DFT results

Calculations on tetragonal MgIn$_{2}$SnAs$_{4}$ in I-42m (at 0.5 GPa) with PBE0+SOC (remark: without LO-TO splitting) yield a highest phonon wavenumber at q = 0 (without LO–TO splitting) of 294 cm⁻¹.